Calculated properties

Q: What does PBEsol on HSE06 geometries give for the V_{C}–O_{C} complex in 4H-SiC (4H polytype, charge -1, spin 1/2, on the hexagonal site of C and the quasi-cubic site of C, about Cs symmetry, nucleus: C with 4 Si at 1.84 to 2.19 Å, 2.19 Å from the atom with the most spin, mean of 2 alike)?
A: The isotropic ¹³C hyperfine coupling a is 55.0 MHz, the axial ¹³C hyperfine coupling b (A∥ = a + 2b) is 3.95 MHz and the net spin on the atom (in its Voronoi cell) is 0.056 electrons.